DFT results

Task: estimate the r2SCAN on r2SCAN+rVV10 geometries result for an O atom (in C3H7O2Si; bonded to C; accepting 2 H bonds from O) of the adsorbed product of the step O-SiMe2(NMe2)* + HCOOH → O-SiMe2(O2CH)* + HNMe2 (earlier: SiMe2(NMe2)2 binds at O-H and loses NMe2 as HNMe2) on silanol-terminated SiO2 (α-cristobalite, (101) face) with 4.9 single ≡Si–OH sites per nm² (areal coverage of 0.61 per square nanometer) (remark: the product may have lower forms).
Answer: ground-state Bader charge of O -1.22 e, Bader charge of O with the core hole (hole charge included) -0.69 e and increase in the adsorbate's Bader electron population with the core hole (an overestimate of the charge transfer) 0.09

Task: estimate the r2SCAN on r2SCAN+rVV10 geometries result for a surface O atom (bonded to 2 H and Zn; donating an H bond to Cl, donating an H bond to O; 0.7 Å above the adsorbate-free surface's top heavy atom) beside reacted SiCl4 (split into Cl3Si (on O) and Cl (on Zn)) on hydroxylated wurtzite ZnO(0001), with 5.6 bridging OH per nm² (coverage 0.92 per nm²) (remark: the slab has an unscreened polarization field; other products may be lower).
Answer: ground-state Bader charge of O -1.33 e and Bader charge of O with the core hole (hole charge included) -1.07 e